Simulation summary

Crystal, Symmetry, Case, Theory, Remark, Result
"Ru(EtCp)2 adsorbed on Ru(0001), with a quarter layer of O in hcp hollows (2×2)", -, molecularly adsorbed at 0.99 per nm², rev-vdW-DF2, -, shortest bond from adsorbate C to surface Ru 2.41 angstrom
CHNH2* dissociation into NH2* + CH* on the nitrogen-terminated (10-11) surface of ε-TaN, -, -, rev-vdW-DF2, not checked against measurements, ΔE_rxn (species adsorbed separately) -1.52 eV
elementary step Mo(CH3C(CH2)(CH3)N)(ads) → Mo(ads) + CH3C(CH2)(CH3)N(ads) on the Mo(321) surface, -, -, RPBE//rev-vdW-DF2, this method puts whole depositions too far uphill, ΔE_rxn (species adsorbed separately) -0.22 eV
"benzaldehyde adsorbed on Si(100)-(2×1), with one H on each dimer atom", -, "coverage 0.85 per nm², reacted: C7H7O (with H from the surface, on Si)", HSE06-D3//r2SCAN+rVV10, not checked against measurements; other products may be lower, adsorption energy of the reacted state relative to the gas-phase molecule (negative if exothermic) -1.87 eV
amorphous In-Ga mixed oxide with a molar In-to-Ga ratio of 1:1, -, "In atom (bonded to 5 O and 1 H; to 6 O without the defect; 2.05 Å from the defect) at an O vacancy holding one H (charge -1; as H on metal; the missing O was bonded to 4 In; nearest metals In at 2.1 Å, In at 2.3 Å, In at 2.3 Å, In at 2.6 Å and Ga at 3.1 Å)", LAK on r2SCAN geometries, "such values missed their lab check, which had only other elements; a learned potential made the glass; it may ionize in a larger cell; metals trap two of the electrons, and in HSE06 such forms are almost never as stable as charge +1", ¹¹⁵In NMR quadrupolar coupling parameter C_Q 191 MHz
gas-phase reaction cyclo[C(CH3)CH2CH2CH2CH2CH] → cyclo[C(CH3)CHCH2CH2CHCH] + H2, -, -, rev-vdW-DF2//PBE0-D3(BJ), not checked against measurements, enthalpy of reaction at 298 K 100.8 kJ/mol
"a-Si2N2O with NH2, OH and NH surface densities of 1.7, 3.4 and 3.4 nm⁻²", -, "reaction N-H* + B2H6 → N-B2H5* + H2, cell footprint 1.18 nm²", ωB97M-V//r2SCAN+rVV10, not checked against measurements; its edge-sharing tetrahedra may be unusually reactive; one patch of a glass that a learned potential made; other bonds change too; the slab has a lower form, energy change of reaction from isolated reactants to adsorbed products -0.70 eV; reaction energy from the separated reactants to the separated products -0.61 eV; by-product desorption energy 0.09 eV
the product complex of the gas-phase protolysis Ir(C2H4)2Cp + HI → Ir(C2H4)2I + CpH, -, singlet, r2SCAN-D4//ωB97X-D3(BJ), not checked against measurements, enthalpy at 298 K with respect to the infinitely separated reactants -46.2 kJ/mol
bare amorphous InGaZnO4, -, "surface In atom (bonded to 4 O; 0.7 Å below the adsorbate-free surface's top heavy atom) beside reacted GaEt3 (split into C4H10Ga (on O) and C2H5 (on Ga)), coverage 0.86 per nm²", r2SCAN ΔSCF on r2SCAN+rVV10 geometries, "its lab check passed, but had no case like this; one small patch, and a learned potential made the glass; its calibration, in a metal, may not carry over; other products may be lower", In 3d5/2 XPS peak position on a binding-energy scale zeroed at the adsorbate-free surface's vacuum level and calibrated with one measured line 450.66 eV
low quartz (SiO2), -, "Cr substitutional on Si, charge -1, spin 3/2, about C2 symmetry, nucleus: O with 2 Si at 1.60 to 1.63 Å, 3.62 Å from the atom with the most spin, mean of 2 alike", DFT-HSE06, -, ¹⁷O principal hyperfine coupling constant (smallest in magnitude) -0.47 MHz; intermediate-magnitude principal value of the ¹⁷O hyperfine tensor -0.50 MHz; largest-magnitude principal value of the ¹⁷O hyperfine tensor -1.20 MHz; core correction A1c to the ¹⁷O Fermi-contact hyperfine coupling 0.02 MHz
GaAs, F-43m, "C_Ga at the (111) intrinsic stacking fault, q = +1, with respect to the same defect in the bulk on the polar fault's low-energy side", r2SCAN (VASP), not checked against measurements; uncertain by about 0.005 eV from the potential step across the fault, site energy at 0.4 Å from the fault center toward the cation face (hexagonal stacking) 0.010 eV; site energy at 2.9 Å from the fault center toward the anion face (hexagonal stacking) 0.060 eV; segregation energy in a cubic-stacked layer 3.7 Å from the fault centre towards the cation face -0.027 eV; segregation energy in a cubic-stacked layer 10.2 Å from the fault centre towards the cation face 0.001 eV
clean CoSi2(111) surface with Si–Co–Si trilayer termination, -, "surface Co atom (bonded to H and 7 Si; 0.6 Å below the adsorbate-free surface's top heavy atom) beside reacted H2S (split into SH (on Co and Si) and H (on Co)), adsorption density 0.91 nm⁻²", PBEsol ΔSCF on r2SCAN+rVV10 geometries, "its lab check passed, but had no case like this; other products may be lower", binding energy offset of the cobalt 2p3/2 photoemission peak from the substrate's own peak -0.01 eV
4H-SiC, -, "S substitutional on C, 4H polytype, charge +2, on the C site with 4 Si at 1.88 to 1.90 Å, atom: C with 4 Si at 1.83 to 1.91 Å, 3.1 Å from the defect", HSE06 ΔSCF on r2SCAN geometries, such values missed their lab check, carbon 1s core-electron binding energy minus its value at the same site in the defect-free lattice 0.95 eV; C 1s BE shift referenced to the mean over C sites in the pristine host 0.92 eV
"amorphous multicomponent oxide with In, Ga and Zn cations in a mole ratio of 2:3:1", -, "In atom (with a share of the trapped electrons; neighbours O at 2.13, 2.19, 2.21 and 2.34 Å; nearest metal Ga at 2.72 Å; 2.93 Å from the defect) at interstitial H (charge -1; as a hydroxyl; nearest metals Zn at 2.4 Å, In at 2.5 Å, In at 2.5 Å, In at 2.6 Å and In at 2.9 Å)", HSE06 ΔSCF on r2SCAN geometries, "not checked against measurements; a learned potential made the glass; metals trap two of the electrons, and in HSE06 such forms are almost never as stable as charge +1; includes a lasting rearrangement of the glass; without the cell's charged background, about 0.2 eV higher per unit of positive charge", XPS chemical shift ΔEb of the In 3d level relative to its mean in the defect-free film -0.39 eV
"amorphous multicomponent oxide with In, Ga and Zn cations in a mole ratio of 1:3:2", -, "Ga atom (neighbours O at 1.86, 1.86 and 1.88 Å; nearest metal Zn at 3.05 Å; 1.71 Å from the defect) with the most spin in its sphere at an O vacancy (charge +1; the missing O was bonded to 1 In, 1 Ga and 1 Zn; nearest metals Ga at 1.7 Å, Zn at 2.0 Å, In at 2.5 Å, Ga at 3.1 Å and In at 3.4 Å)", DFT-r2SCAN, a learned potential made the glass; this form is never the stable one in HSE06, local s spin magnetization inside the PAW sphere 0.079 electrons; atomic p spin population (PAW sphere) 0.089 electrons; d contribution to the atomic spin moment inside the PAW sphere 0.013 electrons
"hydroxylated monoclinic HfO2(-111), with 2.3 terminal OH and 2.3 bridging OH per nm²", -, "N atom (bonded to 3 C; one of 2 alike) of intact adsorbed 1,3-dimethylimidazol-2-ylidene, coverage 0.76 per nm²", r2SCAN ΔSCF on r2SCAN+rVV10 geometries, "its lab check passed, but had no case like this", N 1s XPS peak position on a binding-energy scale zeroed at the adsorbate-free surface's vacuum level and calibrated with one measured line 406.30 eV
NiAl, Pm-3m, "vacancy-mediated Pt diffusion, Ni-site substitutional–vacancy pair, vacancy also on the Ni site", DFT-r2SCAN, -, m_Pt at the TS 0.0 μ_B; saddle-point relaxation volume 9.1 Å³; minimum Pt-Al distance at the transition state 2.29 angstrom
unsupported (100) nanosheet comprising 6 cationic layers of orthorhombic Pca21-ZrO2, -, "polar axis c, 1×2 cell, bare, doped with 1 Si for Zr per 51 Å² cell, dopants in the second cation layer", LDA on r2SCAN+rVV10 geometries, not checked against measurements; includes the doped film's leaving its phase, "Si solution energy E_sol (α-cristobalite as source, monoclinic ZrO2 as by-product) 0.025 eV per Si; vacuum-level offset of the doped film minus that of the undoped film (dopant-side face relative to the opposite face) -0.05 eV"
organosilicate glass (SiCOH) with CH2 as a quarter of its bridges (modelled as Si32C16O48H32), -, "reaction Si-C + H2 → Si-H + H-C of one molecule with one Si-C bond, at one 1.88 Å bond picked as typical, with the attacked Si bonded to 2 O and 2 C, and the leaving C to 2 H and 2 Si at angles of 107°, 108° and 118° to the bond, at the transition state", r2SCAN+rVV10, the glass is a bond-switching model; other bonds change too, net Bader charge of the silicon atom under attack 3.04 e; Bader charge on the leaving C atom -1.13 e; Bader charge on the attacking H atom of the molecule -0.50 e; Bader effective charge of the H atom that undergoes transfer 0.06 e
one Al atom on defective free-standing monolayer 1H-MoS2 (a single V_S in the upper face) under 2% biaxial tension, -, "as adsorbed, incident from above", r2SCAN+rVV10, this method missed its lab check, height relative to the layer mid-plane (negative below) 1.99 angstrom
dissociation of CuBr2⁻ into CuBr⁻ and Br in the gas phase, -, -, ωB97M-V//ωB97X-D3(BJ), not checked against measurements; the double hybrid and the other functionals disagree, dissociation energy D_0 4.87 eV
isolated neutral Li–Br atom pair, -, "spin-polarized (unrestricted), lowest state found", scalar-relativistic Hartree-Fock, unlike r2SCAN's, net number of unpaired electrons at 0.125 Å 2
Mo(NMe2)4 adsorbed on β-Si3N4(0001) with 6.0 NH2 and 6.0 NH per nm², -, molecularly adsorbed at 0.67 per nm², r2SCAN+rVV10, not checked against measurements, E_ads (negative for stable adsorption) -0.65 eV
the reaction 1/2 [RhCl(PF3)2]2(g) + 3/2 [Al(CH3)2Cl]2(g) + 2 H2(g) → RhAl(s) + 2 Al(CH3)Cl2(g) + 2 PF3(g) + 4 CH4(g), -, -, ωB97M(2) with measured sublimation enthalpies and rev-vdW-DF2's formation energy of the solid, the same calculation in ωB97M-V missed its lab check, ΔH(298 K) of reaction -2.25 eV